Calculated properties

According to DFT (r2SCAN), an In atom (bonded to 7 O; to 6 O without the defect; 2.57 Å from the defect) at interstitial H (charge -1; as a hydroxyl; nearest metals In at 2.6 Å, Zn at 2.6 Å, Ga at 2.7 Å, In at 2.7 Å and In at 2.7 Å) in InGaZnO₄ with an amorphous structure (remark: not checked against measurements; a learned potential made the glass; metals trap two of the electrons, and in HSE06 such forms are almost never as stable as charge +1; without the cell's charged background, about 0.2 eV higher per unit of positive charge; with the core hole its sign may differ) has an initial-state In 1s core-level binding energy shift relative to the In average in the defect-free film of -0.18 eV and an initial-state In 1s core-level binding energy shift relative to the same atom in the defect-free structure of -0.15 eV.